Computed values

formula, system, method, remark, ⁹¹Zr isotropic hyperfine coupling constant [MHz]
monoclinic zirconium dioxide, "H in an interstitial position paired with a substitutional Y impurity at the Zr site, charge -1, spin 1/2, about C1 symmetry, nucleus: Zr with 7 O at 2.03 to 2.29 Å, 3.32 Å from the atom with the most spin", HSE06, "hardly checked against measurements for such a metal; this charge is never the stable one; much of the isotropic part may be the PAW potential's error; the isotropic part is numerically unsure by about 3 MHz; the orbital term is left out, and may be large; the isotropic part lacks core polarization", 8.86